First-principles data

We ran r²SCAN on the VSi<sub>15</sub>N<sub>32</sub>(40-41) surface [No. 148] and found that its surface energy is 3.34 J/m2.
We ran LDA on the L12 Pd<sub>3</sub>Sn(211) surface [No. 221] and found that its surface energy is 1.82 J/m2.